Simulation summary

LAK on r2SCAN geometries gives a Ga atom (neighbours O at 1.80, 1.88 and 1.90 Å; H at 1.58 Å; nearest metal Zn at 3.23 Å; 1.58 Å from the defect) at an O vacancy holding one H (charge -1; as H on metal; the missing O was bonded to 2 Ga and 1 Zn; nearest metals Zn at 1.6 Å, Ga at 1.8 Å, Ga at 1.9 Å, Zn at 3.2 Å and In at 3.3 Å) in amorphous InGaZnO4 (remark: such values missed their lab check; a learned potential made the glass; it may ionize in a larger cell; metals trap two of the electrons, and in HSE06 such forms are almost never as stable as charge +1) a NQCC C_Q for Ga-71 of 20.4 MHz and an electric field gradient asymmetry parameter of 0.84. r2SCAN predicts that a Ga atom (bonded to 4 O; 3.79 Å from the defect) at an O vacancy holding one H (charge +1; as H on metal; the missing O was bonded to 3 Ga; nearest metals Ga at 1.8 Å, Ga at 1.9 Å, Ga at 2.4 Å, Ga at 3.3 Å and Ga at 3.6 Å) in amorphous Ga2O3 (remark: such values missed their lab check; a learned potential made the glass; the sign means little, as η is near 1) has a NQCC C_Q for Ga-71 of 19.1 MHz and an electric field gradient asymmetry parameter of 0.99. HSE06 on r2SCAN geometries predicts that a Ga atom (bonded to 4 O at 1.79 to 1.87 Å) in amorphous InGaZnO_x (In/Ga/Zn molar ratio 1/3/2) (defect-free, quenched sample 2) (remark: such values missed their lab check; a learned potential made the glass) has a NQCC C_Q for Ga-71 of 15.8 MHz. HSE06 on r2SCAN geometries predicts that a Ga atom (neighbours O at 1.81, 1.86 and 1.92 Å; H at 1.55 Å; nearest metal Zn at 2.99 Å; 1.55 Å from the defect) at an O vacancy holding one H (charge -1; as H on metal; the missing O was bonded to 3 In and 1 Ga; nearest metals Ga at 2.3 Å, In at 2.3 Å, In at 2.4 Å, In at 2.5 Å and Zn at 3.1 Å) in amorphous In-Ga-Zn oxide (In:Ga:Zn = 1:2:1) (remark: such values missed their lab check; a learned potential made the glass; it may ionize in a larger cell; metals trap two of the electrons, and in HSE06 such forms are almost never as stable as charge +1; includes a lasting rearrangement of the glass) has a NQCC C_Q for Ga-71 of 24.3 MHz and an electric field gradient asymmetry parameter of 0.80. LAK on r2SCAN geometries predicts that a Ga atom (bonded to 4 O; 2.93 Å from the defect) at interstitial H (charge -1; as H on metal; nearest metals In at 1.8 Å, In at 2.2 Å, Ga at 2.9 Å, In at 3.0 Å and Zn at 3.7 Å) in amorphous InGaZnO_x (In/Ga/Zn molar ratio 3/1/1) (remark: such values missed their lab check; a learned potential made the glass; usually not the lowest form at this charge; includes a lasting rearrangement of the glass) has a NQCC C_Q for Ga-71 of -24.2 MHz. r2SCAN predicts that a Ga atom (bonded to 5 O; 3.84 Å from the defect) at interstitial H (charge +1; as a hydroxyl; nearest metals Ga at 2.4 Å, Ga at 2.6 Å, In at 2.7 Å, Ga at 2.9 Å and Ga at 3.6 Å) in amorphous ternary oxide containing indium and gallium in a mole ratio of 1 to 5 (remark: such values missed their lab check; a learned potential made the glass) has a NQCC C_Q for Ga-71 of -21.1 MHz and an electric field gradient asymmetry parameter of 0.81. r2SCAN predicts that a Ga atom (bonded to 4 O; 3.78 Å from the defect) at an O vacancy holding one H (charge -1; as H on metal; the missing O was bonded to 2 In and 1 Ga; nearest metals In at 1.8 Å, In at 2.1 Å, Ga at 2.1 Å, In at 3.7 Å and Ga at 3.7 Å) in amorphous ternary oxide containing indium and gallium in a mole ratio of 1 to 1 (remark: such values missed their lab check; a learned potential made the glass; metals trap two of the electrons, and in HSE06 such forms are almost never as stable as charge +1) has a NQCC C_Q for Ga-71 of 21.8 MHz and an electric field gradient asymmetry parameter of 0.42. r2SCAN with semicore states gives a Ga atom (bonded to 4 O at 1.80 to 1.92 Å) in amorphous In-Ga-Zn oxide (In:Ga:Zn = 1:1:2) (defect-free, quenched sample 1) (remark: such values missed their lab check; a learned potential made the glass) a NQCC C_Q for Ga-71 of 19.3 MHz. r2SCAN gives a Ga atom (bonded to 4 O; to 5 O without the defect; 1.72 Å from the defect) at an O vacancy (charge 0; the missing O was bonded to 1 In and 2 Ga; nearest metals Ga at 1.6 Å, Ga at 1.7 Å, In at 2.0 Å, Ga at 3.0 Å and Ga at 3.3 Å) in amorphous InGaZnO_x (In/Ga/Zn molar ratio 1/4/1) (remark: such values missed their lab check; a learned potential made the glass) a NQCC C_Q for Ga-71 of -7.7 MHz and an electric field gradient asymmetry parameter of 0.72. r2SCAN with semicore states gives a Ga atom (bonded to 4 O at 1.83 to 1.98 Å) in amorphous ternary oxide containing indium and gallium in a mole ratio of 1 to 2 (defect-free, quenched sample 2) (remark: such values missed their lab check; a learned potential made the glass) a NQCC C_Q for Ga-71 of 30.7 MHz. r2SCAN gives a Ga atom (bonded to 4 O; 3.37 Å from the defect) at an O vacancy (charge +2; the missing O was bonded to 2 In and 1 Ga; nearest metals In at 2.2 Å, Ga at 2.3 Å, In at 2.6 Å, In at 3.0 Å and Ga at 3.4 Å) in amorphous InGaZnO_x (In/Ga/Zn molar ratio 3/2/1) (remark: such values missed their lab check; a learned potential made the glass) a NQCC C_Q for Ga-71 of 16.0 MHz and an electric field gradient asymmetry parameter of 0.53. r2SCAN with semicore states gives a Ga atom (bonded to 4 O at 1.83 to 1.95 Å) in amorphous ternary oxide containing gallium and zinc in a mole ratio of 2 to 1 (defect-free, quenched sample 1) (remark: such values missed their lab check; a learned potential made the glass; the sign means little, as η is near 1) a NQCC C_Q for Ga-71 of 21.9 MHz.